Calculated properties

r2SCAN+SOC gives SrInPaO5 (space group C2/c) an energy separation of the spin-split valence bands of 0.00 meV, a k-linear spin-splitting coefficient of the valence band of 0.00 eV Å, a spin splitting of the conduction band of 0.00 meV and a conduction-band spin-splitting coefficient α of 0.00 eV Å.
r2SCAN+SOC gives K2Po(OH)6 (space group #148) an energy separation of the spin-split valence bands of 0.00 meV, a k-linear spin-splitting coefficient of the valence band of 0.00 eV Å, a spin splitting of the conduction band of 0.00 meV and a conduction-band spin-splitting coefficient α of 0.00 eV Å.
r2SCAN+SOC gives Cs2ThBr6 (space group #164) an energy separation of the spin-split valence bands of 0.00 meV, a k-linear spin-splitting coefficient of the valence band of 0.00 eV Å, a spin splitting of the conduction band of 0.00 meV and a conduction-band spin-splitting coefficient α of 0.00 eV Å.
r2SCAN+SOC predicts that C4H11Br2N (space group #62) has an energy separation of the spin-split valence bands of 0.00 meV, a k-linear spin-splitting coefficient of the valence band of 0.00 eV Å, a spin splitting of the conduction band of 0.00 meV and a conduction-band spin-splitting coefficient α of 0.00 eV Å.
r2SCAN+SOC predicts that CsAuSiS3 (space group C2/m) has an energy separation of the spin-split valence bands of 0.00 meV, a k-linear spin-splitting coefficient of the valence band of 0.00 eV Å, a spin splitting of the conduction band of 0.00 meV and a conduction-band spin-splitting coefficient α of 0.00 eV Å.
r2SCAN+SOC gives Cs2Zr(IO3)6 (space group #148) an energy separation of the spin-split valence bands of 0.00 meV, a k-linear spin-splitting coefficient of the valence band of 0.00 eV Å, a spin splitting of the conduction band of 0.00 meV and a conduction-band spin-splitting coefficient α of 0.00 eV Å.
r2SCAN+SOC predicts that CsNaZnCl4 (space group #11) has an energy separation of the spin-split valence bands of 0.00 meV, a k-linear spin-splitting coefficient of the valence band of 0.00 eV Å, a spin splitting of the conduction band of 0.00 meV and a conduction-band spin-splitting coefficient α of 0.00 eV Å.
r2SCAN+SOC gives C12H8N2O4S3 (space group P21212) an energy separation of the spin-split valence bands of 17 meV, a k-linear spin-splitting coefficient of the valence band of 0.13 eV Å and a spin splitting of the conduction band of 0.00 meV.
r2SCAN+SOC gives La2AgInS5 (space group #36) an energy separation of the spin-split valence bands of 0.00 meV and a spin splitting of the conduction band of 0.00 meV.
r2SCAN+SOC predicts that Lu2Ti2O7 (space group C2/m) has an energy separation of the spin-split valence bands of 0.00 meV, a k-linear spin-splitting coefficient of the valence band of 0.00 eV Å, a spin splitting of the conduction band of 0.00 meV and a conduction-band spin-splitting coefficient α of 0.00 eV Å.
r2SCAN+SOC predicts that CsK2LaBr6 (space group #146) has an energy separation of the spin-split valence bands of 45 meV, a k-linear spin-splitting coefficient of the valence band of 0.23 eV Å and a spin splitting of the conduction band of 4 meV.
r2SCAN+SOC predicts that RbKP3 (space group #69) has an energy separation of the spin-split valence bands of 0.00 meV, a k-linear spin-splitting coefficient of the valence band of 0.00 eV Å, a spin splitting of the conduction band of 0.00 meV and a conduction-band spin-splitting coefficient α of 0.00 eV Å.
r2SCAN+SOC gives Pb(BF4)2 (space group #12) an energy separation of the spin-split valence bands of 0.00 meV, a k-linear spin-splitting coefficient of the valence band of 0.00 eV Å, a spin splitting of the conduction band of 0.00 meV and a conduction-band spin-splitting coefficient α of 0.00 eV Å.
r2SCAN+SOC gives Ba3Zr2TiO9 (space group #164) an energy separation of the spin-split valence bands of 0.00 meV, a k-linear spin-splitting coefficient of the valence band of 0.00 eV Å, a spin splitting of the conduction band of 0.00 meV and a conduction-band spin-splitting coefficient α of 0.00 eV Å.
r2SCAN+SOC predicts that LaAu3(CN)6·3H2O (space group #193) has an energy separation of the spin-split valence bands of 0.00 meV, a k-linear spin-splitting coefficient of the valence band of 0.00 eV Å, a spin splitting of the conduction band of 0.00 meV and a conduction-band spin-splitting coefficient α of 0.00 eV Å.
r2SCAN+SOC predicts that MgCd3O4 (space group Cmmm) has an energy separation of the spin-split valence bands of 0.00 meV, a k-linear spin-splitting coefficient of the valence band of 0.00 eV Å, a spin splitting of the conduction band of 0.00 meV and a conduction-band spin-splitting coefficient α of 0.00 eV Å.